Calculations on a dilute Se solute in Ti2C (space group Fd-3m) with r²SCAN (remark: it replaces C; with a chemical potential of -2.26 eV for the replaced atom) yield a heat of solution from its element of -0.41 eV.
With HSE, we obtain for the (10-11) surface of Ca10V3O12(PO4)3F2 (space group P-6) (ending in O over half a plane of Ca, O, O and CaOP, from the bulk band edges) an ionization potential of 7.37 eV.